{"compound": "Co3PdNi2", "space_group": "P4/mmm, No. 123", "method": "r2SCAN", "net magnetic moment μ [μ_B/atom]": 1.24}
{"compound": "(11-20) Fe3CoNi3 surface", "space_group": "R3m, No. 160", "system": "6.2 Å film", "method": "PBEsol", "net magnetic moment μ [μ_B/atom]": 1.73}
{"compound": "La2Co3Ir3Rh4", "space_group": "Imm2, No. 44", "method": "optPBE-vdW", "net magnetic moment μ [μ_B/atom]": 0.33}
{"compound": "(10-10) TaWCo4 surface", "space_group": "P6_3mc, No. 186", "system": "4.0 Å film", "method": "r2SCAN+rVV10", "net magnetic moment μ [μ_B/atom]": 1.17}
{"compound": "(100) GdCuGa3 surface", "space_group": "I4mm, No. 107", "system": "4.1 Å film", "method": "PBEsol+SOC", "net magnetic moment μ [μ_B/atom]": 1.40}
{"compound": "Sr4MoWO8", "space_group": "Cmmm, No. 65", "method": "TM", "net magnetic moment μ [μ_B/atom]": 0.12}
{"compound": "(0001) V3C2 surface", "space_group": "R-3c, No. 167", "system": "6.8 Å film", "method": "PBEsol", "net magnetic moment μ [μ_B/atom]": 0.45}
{"compound": "Pr2Ni2O3N", "space_group": "Fmmm, No. 69", "method": "HSE06", "remark": "doubtful", "net magnetic moment μ [μ_B/atom]": 0.38}
{"compound": "VPd3", "space_group": "Pm-3m", "system": "(111) surface, 11.1 Å film", "method": "HSE06", "net magnetic moment μ [μ_B/atom]": 0.50}
{"compound": "(0001) Mn3C2 surface", "space_group": "R-3c, No. 167", "system": "8.8 Å film", "method": "MS0", "net magnetic moment μ [μ_B/atom]": 1.49}
{"compound": "(110) Cs2NaTiBr6 surface", "space_group": "Fm-3m, No. 225", "system": "7.7 Å film", "method": "PBEsol", "net magnetic moment μ [μ_B/atom]": 0.10}
{"compound": "CrIr2Rh", "space_group": "I4/mmm", "system": "(100) surface, 7.5 Å film", "method": "r2SCAN", "net magnetic moment μ [μ_B/atom]": 0.46}
{"compound": "(001) Mo4AlS8 surface", "space_group": "I-4m2, No. 119", "system": "9.7 Å film", "method": "HSE06", "net magnetic moment μ [μ_B/atom]": 0.08}
{"compound": "(110) FeCo4Al3 surface", "space_group": "P4/mmm, No. 123", "system": "4.0 Å film", "method": "r2SCAN", "net magnetic moment μ [μ_B/atom]": 1.13}
{"compound": "MnCo4Al5", "space_group": "P4/mmm", "system": "(110) surface, 8.0 Å film", "method": "r2SCAN", "net magnetic moment μ [μ_B/atom]": 0.53}
{"compound": "MnCo3Ga4", "space_group": "P4/mmm", "system": "(110) surface, 9.9 Å film", "method": "r2SCAN", "net magnetic moment μ [μ_B/atom]": 0.66}
{"compound": "Eu2ZnIn3", "space_group": "Cm, No. 8", "method": "r2SCAN", "net magnetic moment μ [μ_B/atom]": 2.33}
{"compound": "BaDy2NiO5", "space_group": "Immm, No. 71", "method": "HSE06", "net magnetic moment μ [μ_B/atom]": 1.33}
{"compound": "ZrMn3In6", "space_group": "Pm, No. 6", "method": "PBEsol", "net magnetic moment μ [μ_B/atom]": 0.98}
{"compound": "Co6BSiGe", "space_group": "P-6, No. 174", "method": "PBEsol", "net magnetic moment μ [μ_B/atom]": 0.52}
{"compound": "(110) Ir3Co4Pt surface", "space_group": "P4mm, No. 99", "system": "5.6 Å film", "method": "HSE06", "net magnetic moment μ [μ_B/atom]": 1.47}
{"compound": "(100) RuIr2Co surface", "space_group": "I4/mmm, No. 139", "system": "3.7 Å film", "method": "BLYP", "net magnetic moment μ [μ_B/atom]": 0.49}
{"compound": "NiPt", "system": "(001)-cut slab, about 8 Å thick", "method": "PBEsol", "net magnetic moment μ [μ_B/atom]": 0.50}
{"compound": "MnFe3Sn2F12", "space_group": "C2, No. 5", "method": "HSE06", "net magnetic moment μ [μ_B/atom]": 0.94}
{"compound": "Cr3Fe2Ir4", "space_group": "Immm, No. 71", "method": "vdW-DF", "remark": "not the ground state; doubtful", "net magnetic moment μ [μ_B/atom]": 0.63}
{"compound": "La4N2O", "system": "(11-20)-cut slab, about 9 Å thick (on the ordered crystal's own axes), with Gd for the outermost La", "method": "HSE06", "net magnetic moment μ [μ_B/atom]": 1.69}
{"compound": "Hf2Au3Cu", "system": "(110)-cut slab, about 7 Å thick, with Hg for the outermost Au", "method": "WC", "remark": "doubtful: the run may have ended in a false, metastable or unconverged electronic or spin state", "net magnetic moment μ [μ_B/atom]": 0.00}
{"compound": "(11-20) PrAlH6 surface", "space_group": "R-3m, No. 166", "system": "6.3 Å film", "method": "r2SCAN", "net magnetic moment μ [μ_B/atom]": 0.25}
{"compound": "(110) Hf2VPt surface", "space_group": "P4/mmm, No. 123", "system": "6.9 Å film", "method": "PBEsol", "remark": "doubtful", "net magnetic moment μ [μ_B/atom]": 0.42}
{"compound": "Ir2MnTe6", "space_group": "C2/m, No. 12", "method": "HSEsol", "net magnetic moment μ [μ_B/atom]": 0.39}
{"compound": "nickel trifluoride (NiF3)", "space_group": "R-3, No. 148", "system": "(11-20)-oriented surface, 7.2 Å film", "method": "HISS", "net magnetic moment μ [μ_B/atom]": 0.25}
{"compound": "ZrMnZn3Cu", "space_group": "R3m, No. 160", "method": "PBEsol", "net magnetic moment μ [μ_B/atom]": 0.33}